formula & space group & case & method & remark & result & lab value \\
\hline
Ru2 Sr1 Te5 & No. 2 & - & r²SCAN & - & magnetic moment per atom 0.0 Bohr magnetons per atom & - \\
Ga1 La1 O2 & No. 4 & spin polarization neglected & r²SCAN & - & calculated E$_{gap}$ 0.0 eV & - \\
NaBi & P4/mmm & (210) surface & r2SCAN+rVV10 & - & E$_{vac}$ − E$_{F}$ 3.5 eV & - \\
Ca1 F6 Zn2 & No. 162 & - & r²SCAN & - & mass density 4.06 g/cm³; E$_{hull}$ (compound itself excluded from the hull) 17 meV atom⁻¹; cohesive energy (E$_{coh}$) 4.27 eV/atom & - \\
Nb1 Ni3 Se5 & No. 8 & - & r2SCAN+rVV10 & the magnetic order is undecided & maximum atomic magnetic moment μ$_{max}$ 0.79 μ_B; saturation magnetic polarisation J$_{s}$ 0.00 T; absolute spin polarisation at the Fermi level 0.00 %; energy gain of the FM state over the most stable alternative spin configuration -1 meV per magnetic atom & - \\
As1 F1 Zr1 & No. 62 & - & r2SCAN+rVV10 & - & magnetic moment per atom 0.0 Bohr magnetons per atom & - \\
Mn3Ni24AlGe4 & Pm-3m & - & r²SCAN & - & mass density 8.85 g/cm³; cohesive energy (E$_{coh}$) 4.62 eV/atom; density of states at the Fermi level 0.591 per eV per atom & - \\
CrP & Pnma & - & r²SCAN & - & shear modulus of elasticity 93 GPa; elastic modulus (E) 205 GPa & - \\
ZnW2O5 & Pbca & - & r²SCAN & - & calculated E$_{gap}$ 0.0 eV & - \\
Fe2 Ge1(001) slab & No. 57 & - & r2SCAN+rVV10 & perhaps lowered by a distortion & specific surface energy 1.5 J/m² & - \\
Mg1 O16 Ti3 V9 & No. 166 & - & r2SCAN+U, by a search for non-collinear orders & - & total magnetization from a noncollinear calculation 0.00 μB per formula unit & - \\
B2 Y3 & No. 47 & - & r²SCAN & - & volume per atom 21 Å³/atom & - \\
Al2 Ir1 Mn1(103) slab & No. 123 & - & r²SCAN & - & E$_{vac}$ − E$_{F}$ 4.2 eV & - \\
S & R-3 & - & r2SCAN+D4 & - & bulk modulus B$_{0}$ 15 GPa & S (amorphous, glassy): bulk modulus 7.9 GPa (273 K) \\
SrHI & P4/nmm & - & r²SCAN & - & bulk modulus B$_{0}$ 16 GPa & - \\
Co2P-type MnFeP & - & - & r²SCAN & - & magnetic moment per atom 1.3 Bohr magnetons per atom & - \\